First-principles data

PBE predicts that an iodine substitutional on tellurium (site 2 of 3) in trigonal ordered W$_{0.5}$Mo$_{0.5}$Se$_{0.5}$Te$_{1.5}$ in P3m1 (1 in 12) (remark: doubtful: it includes the strain energy of another functional's geometry) has a substitutional energy of 1.04 eV. r2SCAN predicts that the (010) surface of SnO2 in Pbca (4.8 Å film) (remark: doubtful: it includes the strain energy of another functional's geometry) has a surface energy of 1.31 J/m2. r2SCAN gives the (010) surface of NbW2Mo in Cmm2 (9.0 Å film) a work function φ of 4.68 eV. r2SCAN predicts that monoclinic ordered In$_{0.4}$Al$_{0.2}$Ga$_{0.4}$As$_{0.8}$Sb$_{0.2}$ in Cm has a mean atomic volume of 26.2 A^3/atom.